Calculated properties

[r2SCAN+rVV10] half-Heusler ZrNiGe: shear modulus = 90 GPa, Young's modulus = 226 GPa
[r²SCAN] Cu2ZnSnSe4 (CZTSe) (space group I-42m, no. 121): electron-phonon coupling λ with 0.1 holes per atom in r2SCAN = 0.17, logarithmic mean energy of the phonons that couple with 0.1 holes per atom in r2SCAN = 10.7 meV, superconducting temperature by anisotropic theory with 0.1 holes per atom in r2SCAN = 0.0 K, superconducting temperature with 0.1 holes per atom in r2SCAN = 0.0 K
[r²SCAN] Zr3Nb2Ge3 (space group P6_3/mcm, no. 193): density = 7.56 g/cm³, cohesive energy = 6.00 eV/atom, states at Fermi level = 0.564 per eV per atom
[r2SCAN+rVV10] K4CuIn5Se10 (space group P-1, no. 2): energy of formation = -1.0 eV/atom
[r²SCAN] Cs3WMoN5 (01-12) surface (space group R3c, no. 161) (remark: may be polar): surface energy = 0.7 J/m2
[HSE06] ZnCo2S4 (space group Fd-3m, no. 227): calculated band gap = 1.7 eV
[r2SCAN+rVV10] NaBi3S5 (space group P-1) (remark: without LO-TO splitting): top optical phonon = 272 cm-1
[Boltzmann equation in the hybrid HSE06] CsIn(TeO3)BrCl (space group P-1), temperature: 300: mean lattice thermal conductivity at 300 K by the Boltzmann equation in HSE06 = 0.48 W/(m K), lattice thermal conductivity in its worst direction at 300 K by the Boltzmann equation in HSE06 = 0.31 W/(m K), ratio of the best direction's lattice thermal conductivity to the worst's at 300 K by the Boltzmann equation in HSE06 = 2.26, mean width of the phonons, as a share of their frequency, at 300 K by the Boltzmann equation in HSE06 = 7.12 %, share of the lattice thermal conductivity that is tunnelling between modes at 300 K by the Boltzmann equation in HSE06 = 33.21 %
[r²SCAN] ordered Ta0.5Nb0.5O (space group R-3m, no. 166): net moment = 0.0 μB/atom
[Boltzmann equation in r2SCAN+U, with Zn's mass set to 24.3] Zn2Mo3O8 (space group P6_3mc, no. 186), temperature: 300, mass of: Zn, mass: 24.3: mean lattice thermal conductivity at 300 K by the Boltzmann equation in r2SCAN+U, with one element's mass changed = 12.20 W/(m K), lattice thermal conductivity in its best direction at 300 K by the Boltzmann equation in r2SCAN+U, with one element's mass changed = 14.53 W/(m K), lattice thermal conductivity in its worst direction at 300 K by the Boltzmann equation in r2SCAN+U, with one element's mass changed = 7.54 W/(m K), ratio of the best direction's lattice thermal conductivity to the worst's at 300 K by the Boltzmann equation in r2SCAN+U, with one element's mass changed = 1.93, mean lattice thermal conductivity with one isotope of each element at 300 K by the Boltzmann equation in r2SCAN+U, with one element's mass changed = 12.64 W/(m K), mean width of the phonons, as a share of their frequency, at 300 K by the Boltzmann equation in r2SCAN+U, with one element's mass changed = 1.10 %
[r2SCAN+U] Li2CrO3 (space group C2/c, no. 15): bulk modulus = 136 GPa
[r²SCAN] FeCo9 (space group P4/m, no. 83): volume = 11 Å³/atom
[r²SCAN] ZrNb8 (2-1-13) surface (space group R-3, no. 148): surface energy = 2.1 J/m2
[r²SCAN] Ca2OBr2 (space group Ibam, no. 72): bulk modulus = 40 GPa
[r2SCAN+rVV10] Mg3As2 (space group I41/acd): net moment = 0.0 μB/atom
[r2SCAN+U] La2NiTiO6 (space group P2_1/c, no. 14): density = 6.54 g/cm³, energy above competing phases = 25 meV/atom
[r²SCAN] NbMn2Co4Al (space group P4/mmm, no. 123): shear modulus = 109 GPa, Young's modulus = 273 GPa
[r²SCAN] LiCrSb4O8 (space group P-4b2, no. 117): shear modulus = 20 GPa, Young's modulus = 55 GPa
[r²SCAN] ordered ScSe0.5S0.5 (space group R-3m, no. 166), spin-orbit: if heavy: phonon-limited resistivity at 300 K along the best direction in r2SCAN, with any correction for spin-orbit coupling = 36.92 μΩ cm, ratio of the highest to the lowest resistivity by direction in r2SCAN, with any correction for spin-orbit coupling = 2.61, phonon-limited resistivity at 77 K by Ziman's formula in r2SCAN, with any correction for spin-orbit coupling = 7.13 μΩ cm, rise of the phonon-limited resistivity with temperature at 300 K in r2SCAN, with any correction for spin-orbit coupling = 0.364 % per K, Drude lifetime of the electrons at 300 K in r2SCAN, with any correction for spin-orbit coupling = 7.1 fs, plasma energy in r2SCAN, with any correction for spin-orbit coupling = 3.85 eV
[r2SCAN+rVV10] TiSnS4 (space group P-3m1, no. 164): volume = 21 Å³/atom
[PBEsol] YCu2Si2 (103) surface (space group I4/mmm, no. 139): surface energy = 1.5 J/m2
[r²SCAN] YZr3N4 (space group Pm-3m): volume = 13 Å³/atom
[HSE06] CdIn3AsSe4 (space group C222_1, no. 20): complexity factor of the electrons in HSE06 = 0.9, electron mass in HSE06, in the lightest direction = 0.12 mₑ, electron mass in HSE06, in the heaviest direction = 0.13 mₑ, least vertical distance from the electrons' band to the next, near its edge, in HSE06 = 1.55 eV, assured complexity factor of the electrons in HSE06 = 0.9, assured density-of-states mass of the electrons in HSE06 = 0.12 mₑ
[HSE06] MgPa2O6 (space group Immm, no. 71): calculated least direct gap = 4.48 eV, density = 8.83 g/cm³, energy above competing phases = -8 meV/atom
[r²SCAN] LuMo5ReSe2S6 (space group P1, no. 1): bulk modulus = 88 GPa
[HSE06] Li2CeP2 (space group P-3m1): calculated least direct gap = 1.81 eV, calculated band gap with spin-orbit coupling = 1.36 eV
[r²SCAN] Ca3PtP2 (space group Pnma, no. 62): energy of formation = -1.2 eV/atom
[HSE06] Na2SrTa2Nb2O8 (space group Amm2): calculated band gap = 2.0 eV
[r2SCAN+rVV10] C (carbon) (space group Immm, no. 71): free path beyond which half of the heat is carried at 300 K by the Boltzmann equation in r2SCAN = 558.8 nm, mean lattice thermal conductivity with one isotope of each element at 300 K by the Boltzmann equation in r2SCAN = 89.10 W/(m K), share of the heat-carrying phonons' scattering that is by four-phonon collisions at 300 K by the Boltzmann equation in r2SCAN = 0.8 %
[r2SCAN+rVV10] SnSb4 (space group R-3m, no. 166): shear modulus = 30 GPa, Young's modulus = 77 GPa
[phonons at Γ and the response to a field (r2SCAN+rVV10)] MgTe8 (space group C2), temperature: 600, bands: hse06, carriers: holes, doping: 19: static permittivity, as AMSET was given it = 38.1, polar phonon's effective energy = 12 meV
[r2SCAN+rVV10] Cd3BeSe4 (210) surface (space group P-43m, no. 215): surface energy = 0.7 J/m2